Formula; Case; Functional; Conduction band minimum below the vacuum level [eV]
ordered Sn0.5Ge0.5Se2; isolated sheet, -2.4% in-plane biaxial strain; DFT (PBEsol); 5.37
MnBi2Te4; sheet, +0.8% biaxial strain in its plane; DFT (PBEsol); 4.17